DFT results

According to RPBE, Mg diffusion along the coincidence interface of Cu(111) with N-terminated WC-type TaN(0001) (matched at 4:3 surface cells, rotated by 30°, TaN strained by -0.6% and -0.6%) (remark: the same calculation in r2SCAN missed its lab check; an idealized interface) has an energy of Mg in the substitutional position above its ground-state configuration there of 0.00 eV and a substitutional magnesium–copper vacancy pair energy relative to the most stable magnesium state there of 0.05 eV.
According to DFT (r2SCAN), grain boundary diffusion of Mg along the Σ5 (210)[001] symmetric tilt grain boundary in fcc Cu (remark: this method missed its lab check) has an energy of Mg in the substitutional position above its ground-state configuration there of 0.12 eV, a substitutional magnesium–copper vacancy pair energy relative to the most stable magnesium state there of 0.00 eV and an excess energy of interstitial or interstitialcy Mg over the most favorable Mg state there of 0.29 eV.
At the DFT (PBEsol) level, Mg diffusion in fcc Rh (bulk) (remark: the same calculation in r2SCAN missed its lab check) shows an energy of Mg in the substitutional position above its ground-state configuration there of 0.00 eV and a substitutional magnesium–rhodium vacancy pair energy relative to the most stable magnesium state there of 1.97 eV.